Calculated properties

At the r²SCAN level, an In atom (bonded to 5 O; 3.73 Å from the defect) at interstitial H (charge +1; as a hydroxyl; nearest metals In at 2.5 Å, In at 2.6 Å, In at 2.6 Å, In at 2.7 Å and In at 3.2 Å) in amorphous oxide with a metal composition of In:Ga:Zn = 10:1:1 (remark: such values missed their lab check, which had only other elements; a learned potential made the glass) shows a quadrupole coupling C_Q of ¹¹⁵In of 238 MHz and a field-gradient asymmetry η of 0.28.

According to rev-vdW-DF2, an ordered monolayer of the carboxylic acid C19H38O2 (R-COOH → RCOO* + ½ H2, R = octadecyl) on clean Nb(110) (5.21 molecules per nm², 2 per cell) (remark: this kind of calculation missed its lab check; such changes were mostly too negative; a carboxylate has bent over, and binds through its carbon too) has a change in work function on coating of -1.14 eV.